DFT results

With LDA, we obtain for orthorhombic SrSnO$_2$ (space group #36) a volume of 16.2 Å³/atom.